Simulation summary

compound & symmetry & system & method & remark & result \\
\hline
Ba6AlBiSb (barium aluminum bismuth antimonide) & P-6 & - & r²SCAN+D3(BJ) & - & calculated band gap E_g 0.00 eV \\
tetragonal zinc phosphide & - & -3% biaxial strain parallel to (001), zero out-of-plane strain & PET-OMAD-S+D3(BJ) (machine-learned potential) & - & E_strain 18.81 meV per atom; average in-plane normal stress (+ tensile, − compressive) -6.130 GPa \\
ordered Sc2BiSe0.5S0.5 & I-4m2 & - & SevenNet-0 (machine-learned potential) & - & mean atomic volume 23.9 Å3/atom \\
intermetallic Co3Pt2Ni & P3m1 & - & r2SCAN & - & ρ 13.70 g/cm3; average distance from each atom to its closest neighbor 2.538 angstrom; length of lattice vector a 2.646 angstrom; c 12.51 angstrom; average distance from the Co site to its 12 nearest neighbors 2.595 angstrom \\
PdCu2Si (palladium copper silicide) & I4/mmm & - & PBEsol & - & electronic DOS in a window of about ±0.2 eV centered on the Fermi energy 0.303 states/eV per atom; Fermi velocity averaged over the Fermi surface 7.820 10⁵ m/s \\
intermetallic Ti2Ta3V3 & Immm & - & LDA & - & electronic DOS in a window of about ±0.2 eV centered on the Fermi energy 1.590 states/eV per atom \\
anticotunnite lithia & - & at 8 GPa & PBEsol & doubtful: two programs disagree under PBEsol & effective mass of electrons 0.90 m_e \\
ordered Cd0.75Hg0.25S & R3m & (11-20) biaxial strain, ε = +3% & AM05 & - & calculated band gap E_g 0.50 eV \\
intermetallic V3Pb & Cmcm & - & HSE06 & - & θ_D from elastic constants 339.1 K \\
Co2In2SnSb (cobalt indium tin antimonide) & R3m & - & MACE-MPA-0 (machine-learned potential) & - & ΔH_f -0.03 eV per atom \\
Be4MgSSe4 & R3m & - & PET-OMAD-S (machine-learned potential) & - & mean atomic volume 17.9 Å3/atom \\
ordered PbGe0.4Sn0.6 & Imm2 & - & r2SCAN & - & longest Sn bond length in the first coordination shell 2.912 angstrom \\